Calculated properties

Ruddlesden-Popper Sr2ZrO4 (space group I4/mmm) by AFQMC on cohesion (against r2SCAN) => AFQMC correction to E_coh -0.02 eV per atom
half-Heusler LiMgBi (space group F-43m) by AFQMC on cohesion (against r2SCAN+rVV10) => AFQMC correction to E_coh 0.00 eV per atom
Li2B3O4N (space group I-4m2) by AFQMC on cohesion (against r2SCAN) => AFQMC correction to E_coh -0.03 eV per atom
BiAl(BO3)2 (space group C2) by AFQMC on cohesion (against r2SCAN) => AFQMC correction to E_coh -0.05 eV per atom
GaAlO3 (space group R-3) by AFQMC on cohesion (against r2SCAN) => AFQMC correction to E_coh 0.02 eV per atom
Zn3PoO6 (space group R3) by AFQMC on cohesion (against r2SCAN) => AFQMC correction to E_coh -0.07 eV per atom
MoB2O6 (space group P1) by AFQMC on cohesion (against r2SCAN) => AFQMC correction to E_coh -0.10 eV per atom
SrCaZr2N2S2F2 (space group Pmm2) by AFQMC on cohesion (against r2SCAN) => AFQMC correction to E_coh 0.06 eV per atom